{"formula": "Al2GaP3", "sg": "P63mc", "case": "neutral vacant gallium site, supercell size: 36 atoms, reference: pure elements", "xc": "SevenNet-0+D3(BJ) (machine-learned potential)", "defect formation energy [eV]": 3.03}
{"formula": "WTa2CN2", "sg": "P3m1", "case": "neutral vacant nitrogen site (next to 6 Ta), supercell size: 24 atoms, reference: pure elements", "xc": "DFT (r2SCAN)", "defect formation energy [eV]": 4.98}
{"formula": "Y3PdNiCuAl3", "sg": "P3", "case": "neutral Ni interstitial, 27-atom cell, from the pure elements", "xc": "r2SCAN+rVV10", "defect formation energy [eV]": 1.15}
{"formula": "Al5Ni4Nb", "sg": "P4/mmm", "case": "neutral vacant aluminum site (site 3 of 3), supercell size: 40 atoms, reference: pure elements", "xc": "BEEF-vdW", "remark": "doubtful: it includes the strain energy of another functional's geometry", "defect formation energy [eV]": 2.42}
{"formula": "SnK2TeO6", "sg": "R3", "case": "neutral vacant potassium site (site 2 of 2), supercell size: 40 atoms, reference: pure elements", "xc": "DFT (r2SCAN)", "defect formation energy [eV]": 5.10}
{"formula": "BiPd9V2", "sg": "P4/mmm", "case": "neutral vacant palladium site (site 1 of 4), supercell size: 24 atoms, reference: pure elements", "xc": "SevenNet-0 (machine-learned potential)", "defect formation energy [eV]": 0.45}
{"formula": "Si6GeSn5", "sg": "Cm", "case": "neutral germanium-on-silicon antisite (site 3 of 6), supercell size: 36 atoms, reference: pure elements", "xc": "MACE-MPA-0 (machine-learned potential)", "defect formation energy [eV]": -0.23}
{"formula": "ordered SnS1.6Se0.4", "sg": "P-3m1", "case": "neutral selenium-on-sulfur antisite (site 1 of 4), supercell size: 45 atoms, reference: pure elements", "xc": "PET-OMat-S+D3(BJ) (machine-learned potential)", "defect formation energy [eV]": 0.27}
{"formula": "Nb2TiK3O9", "sg": "P-3m1", "case": "neutral oxygen interstitial, supercell size: 30 atoms, reference: pure elements", "xc": "r2SCAN+D3(BJ)", "defect formation energy [eV]": 0.67}
{"formula": "Cd4RbP2As", "sg": "R-3m", "case": "neutral hydrogen in an interstitial position, supercell size: 32 atoms, reference: pure elements", "xc": "hybrid DFT (HSE06)", "remark": "doubtful: it includes the strain energy of another functional's geometry", "defect formation energy [eV]": 0.99}
{"formula": "In5CuS4Se4", "sg": "P-42m", "case": "neutral selenium-on-indium antisite (next to 4 Se), supercell size: 28 atoms, reference: pure elements", "xc": "r2SCAN+D3(BJ)-ATM", "remark": "doubtful: it includes the strain energy of another functional's geometry", "defect formation energy [eV]": 3.31}
{"formula": "Al2InB3N6", "sg": "Cm", "case": "neutral boron interstitial, supercell size: 36 atoms, reference: pure elements", "xc": "SCAN", "remark": "doubtful: it includes the strain energy of another functional's geometry", "defect formation energy [eV]": 2.17}
{"formula": "Zn6S5Se", "sg": "Pm", "case": "neutral vacant sulfur site (site 4 of 5), supercell size: 24 atoms, reference: pure elements", "xc": "r2SCAN+SOC", "remark": "doubtful: it includes the strain energy of another functional's geometry", "defect formation energy [eV]": 4.34}
{"formula": "Ca2Rh4Sn3Sb", "sg": "P-4m2", "case": "neutral Sn vacancy (4-fold site), 30-atom cell, from the pure elements", "xc": "rSCAN", "remark": "doubtful: it includes the strain energy of another functional's geometry", "defect formation energy [eV]": 1.59}
{"formula": "Pb4Cd3S5Te2", "sg": "P1", "case": "neutral Te-on-Pb antisite (site 2 of 4), 28-atom cell, from the pure elements", "xc": "hybrid DFT (HSE06)", "remark": "doubtful: it includes the strain energy of another functional's geometry", "defect formation energy [eV]": 1.65}
{"formula": "Ru2W2NbTa3", "sg": "Pmm2", "case": "neutral vacant tantalum site (site 2 of 3), supercell size: 32 atoms, reference: pure elements", "xc": "DFT (r2SCAN)", "defect formation energy [eV]": 4.29}
{"formula": "In3AuCa3Ge2", "sg": "P31m", "case": "neutral gold-on-indium antisite, supercell size: 27 atoms, reference: pure elements", "xc": "MS1", "remark": "doubtful: it includes the strain energy of another functional's geometry", "defect formation energy [eV]": -0.18}
{"formula": "Ru5Co", "sg": "R32", "case": "neutral Co vacancy, 24-atom cell, Ru-rich", "xc": "DFT (r2SCAN)", "remark": "doubtful: it includes the strain energy of another functional's geometry", "defect formation energy [eV]": 2.50}
{"formula": "Ag2RhMg6", "sg": "P-3m1", "case": "neutral rhodium-on-silver antisite, supercell size: 36 atoms, reference: pure elements", "xc": "r2SCAN+D3(BJ)", "remark": "doubtful: it includes the strain energy of another functional's geometry", "defect formation energy [eV]": -0.77}
{"formula": "ordered In0.375Ga0.625Sb", "sg": "Pmm2", "case": "neutral gallium-on-indium antisite (site 3 of 3), supercell size: 32 atoms, reference: pure elements", "xc": "SG4", "defect formation energy [eV]": -0.18}
{"formula": "LaBa3S4", "sg": "P2/c", "case": "neutral vacant barium site (site 2 of 3), supercell size: 32 atoms, reference: pure elements", "xc": "DFT (r2SCAN)", "defect formation energy [eV]": 2.26}
{"formula": "ordered Cd0.5Zn0.5Te", "sg": "R3m", "case": "neutral vacant tellurium site (site 4 of 8), supercell size: 48 atoms, reference: pure elements", "xc": "hybrid DFT (HSE06)", "remark": "doubtful: it includes the strain energy of another functional's geometry", "defect formation energy [eV]": 2.46}
{"formula": "Ag2Pd4La", "sg": "I4/mmm", "case": "neutral vacant lanthanum site, supercell size: 28 atoms, reference: pure elements", "xc": "hybrid DFT (HSE06)", "remark": "doubtful: it includes the strain energy of another functional's geometry", "defect formation energy [eV]": 5.33}
{"formula": "IrMgSrGe2", "sg": "I-4m2", "case": "neutral vacant iridium site, supercell size: 25 atoms, reference: pure elements", "xc": "hybrid DFT (HSE06)", "remark": "doubtful: it includes the strain energy of another functional's geometry", "defect formation energy [eV]": 0.98}